ScMgAu2Ga2 (P-3m1, No. 164) by r²SCAN => modulus of the magnesium nuclear quadrupole coupling e²Qq/h 3.26 MHz, highest ν_NQR(Mg) 0.978 MHz, electric field gradient Vzz at Ga 14.2 ×10²¹ V/m², asymmetry parameter η of the Ga EFG tensor 0.00, modulus of the gallium nuclear quadrupole coupling e²Qq/h 58.8 MHz, highest ν_NQR(Ga) 29.4 MHz
La6Rh3Zn (P21/m, No. 11) by r²SCAN => number of electrons in occupied 3d states per Zn atom 9.9, centroid of the occupied Zn 3d PDOS (EF = 0) -7.24 eV
PaPt2Al (P63/mmc, No. 194) by r²SCAN => imaginary part of the dielectric constant due to interband transitions at 0.5 eV 49, imaginary part of the dielectric constant due to interband transitions at 0.75 eV 28, imaginary part of the dielectric constant due to interband transitions at 1 eV 23, imaginary part of the dielectric constant due to interband transitions at 1.25 eV 21, imaginary part of the dielectric constant due to interband transitions at 1.5 eV 20, imaginary part of the dielectric constant due to interband transitions at 2 eV 15
HfCoIn (Cmcm, No. 63) by r²SCAN => wavelength of the reflectance dip 400 nm, dip reflectivity R_dip 50 %
CaLaAuSn (F-43m, No. 216) by r²SCAN => elastic shear modulus 24.2 GPa, Young's modulus 63.5 GPa, ν 0.31, ρ 7.38 g/cm³, bulk modulus B 55.7 GPa, AU 0.08
MgHfPd2Ga2 (P-3m1) by r²SCAN => electric field gradient Vzz at Ga 13.6 ×10²¹ V/m², asymmetry parameter η of the Ga EFG tensor 0.00, modulus of the gallium nuclear quadrupole coupling e²Qq/h 56.4 MHz, highest ν_NQR(Ga) 28.2 MHz
Ca3AlTi2Si3O14F (P-1) by r²SCAN shifted to the HSE06 gap => lowest photon energy with direct absorption coefficient α_dir ≥ 1 μm⁻¹ 4.87 eV, calculated blueshift of the absorption onset from the bandgap 0.07 eV, lowest photon energy with direct absorption coefficient α_dir ≥ 10 μm⁻¹ 5.06 eV, 589 nm absorption coefficient due to k-conserving transitions 0.00 per μm, maximum theoretical PV efficiency for a 0.5-micrometer-thick absorber (direct absorption only) 0.0 %
Ca2GeB2O7 (P-421m, No. 113) by r²SCAN => pressure coefficient of the band gap dE_g/dP 58.4 meV/GPa, calculated volume deformation potential of the band gap aV -8.39 eV, calculated direct-gap volume deformation potential aV -8.62 eV, bulk modulus B 144 GPa
PbMoBr6 (C2/m) by r²SCAN+U+rVV10 => V/N 33.1 Å³/atom
Fe2RhSi (F-43m) by r²SCAN => plasma energy ħω_p 4.87 eV, root-mean-square Fermi velocity 5.46 ×10⁵ m/s, ρ0 × λ 13.2 ×10⁻¹⁶ Ω m², degree of spin polarization of the current 92 %
SrScH5 (C2/c, No. 15) by r²SCAN => splitting of the top two valence bands 1.06 eV
TiTaCo2 (Fm-3m, No. 225) by r²SCAN => Bader partial charge averaged over Ti sites 1.36 e, Bader partial charge averaged over Ta sites 0.76 e, Bader partial charge averaged over Co sites -1.06 e
Li4Al3Ge3O12Cl (P-43n) by r²SCAN => Bader partial charge averaged over Li sites 0.91 e, Bader partial charge averaged over Al sites 2.57 e, Bader partial charge averaged over Ge sites 2.49 e, Bader partial charge averaged over O sites -1.49 e, Bader partial charge averaged over Cl sites -0.90 e
KGe(CO3)(PO4) (P21) by r²SCAN => V/N 12.8 Å³/atom
Y5RuSn2 (Pnma, No. 62) by r²SCAN => Y-4d N(EF) per eV per Y atom 0.81, Ru-4d N(EF) per eV per Ru atom 0.26, Sn-5s N(EF) per eV per Sn atom 0.012, Sn-5p N(EF) per eV per Sn atom 0.23
LiTaTeO6 (R3, No. 146) by HSE => calculated smallest valence-to-conduction band separation at the same k-point 4.61 eV, calculated band-gap energy (incl. SOC) 4.30 eV, calculated direct gap Eg,dir with spin-orbit coupling included 4.62 eV
RbLiSnAs2 (C2/m, No. 12) by r²SCAN with spin–orbit coupling => energy separation of the spin-split valence bands 0.00 meV, linear spin-splitting coefficient for holes 0.00 eV Å, SOC-induced conduction-band spin splitting 0.00 meV, spin-splitting coefficient αCB 0.00 eV Å
K2Na2HgAs2 (R-3m, No. 166) by r²SCAN+rVV10 => in-plane (ab) hole effective mass 3.2 m₀, effective mass of holes in the c direction 3.6 m₀
Ba2In4Ga3Sn (P-4m2) by r²SCAN => elastic shear modulus 22.3 GPa, Young's modulus 57.3 GPa, ν 0.28, ρ 6.40 g/cm³, bulk modulus B 44.4 GPa, AU 1.3
C14H10N2O6V (P-1, No. 2) by HSE => calculated E_gap 3.38 eV
Ir4InSn6 (I-42m, No. 121) by r²SCAN => L* 71, a* value -1, yellowness (b*) -4, colour coordinate C* (CIELAB) 4
K2CdSiO4 (Pca21, No. 29) by r²SCAN shifted to the HSE06 gap => index of refraction along a at a wavelength of 589 nm 1.67, nb(589 nm) 1.67, refractive index along the c axis at 589 nm 1.68
Zr6RuIn (R-3, No. 148) by r²SCAN (remark: metallic, and in good metals electrons carry most of the heat) => ratio of bulk to shear moduli (K/G) 1.96, speed of longitudinal sound waves 4.72 km/s, transverse sound velocity 2.60 km/s, Debye velocity 2.90 km/s, Debye temperature θD 310 K, minimum lattice thermal conductivity 0.71 W m⁻¹ K⁻¹
Ta5Ga2Sn (I4/mcm) by r²SCAN => number of electrons in occupied 5s states per Sn atom 1.2, centroid of the occupied Sn 5s PDOS (EF = 0) -8.64 eV, number of electrons in occupied 5p states per Sn atom 2.9, centroid of the occupied Sn 5p PDOS (EF = 0) -3.53 eV
C6H8CdN6O6 (P21/c, No. 14) by r²SCAN+rVV10 shifted to the HSE06 gap => index of refraction at 589 nm for light polarized 21° from the c-axis 1.48, nb(589 nm) 1.77, refractive index at 589 nm for light polarized at 22° to a 1.81
Ni5Pd2 (Ibam, No. 72) by r²SCAN => calculated E_gap 0.00 eV
Y3Rh8Sn (R3m, No. 160) by r²SCAN => plasma energy ħω_p 3.26 eV, root-mean-square Fermi velocity 3.10 ×10⁵ m/s, ρ0 × λ 16.3 ×10⁻¹⁶ Ω m², minimum plasma frequency 2.96 eV, maximum plasma frequency 3.40 eV, electrical resistivity times electron mean free path (ρ·λ) for transport along the best axis 15.0 ×10⁻¹⁶ Ω m²
ScZn11Ga (C2/m, No. 12) by r²SCAN => reflectance at 450 nm 71 %, reflectance at 550 nm 69 %, reflectance at 633 nm 66 %, reflectance at 650 nm 65 %
Pd3AgSb8 (R-3) by r²SCAN => mean ε2 over 800–2500 nm (interband only, no Drude term) 43
Ta3SnB2 (P63/mmc, No. 194) by r²SCAN => mean ε2 over 800–2500 nm (interband only, no Drude term) 30
C6H9O9P3 (P-1, No. 2) by r²SCAN+rVV10 => number of electrons in occupied 2p states per O atom 5.0, centroid of the occupied O 2p PDOS (E_VBM = 0) -3.31 eV
CaPdGe (Pnma, No. 62) by r²SCAN => number of electrons in occupied 4d states per Pd atom 9.4, centroid of the occupied Pd 4d PDOS (EF = 0) -3.30 eV, number of electrons in occupied 4s states per Ge atom 1.6, centroid of the occupied Ge 4s PDOS (EF = 0) -8.57 eV, number of electrons in occupied 4p states per Ge atom 3.4, centroid of the occupied Ge 4p PDOS (EF = 0) -2.55 eV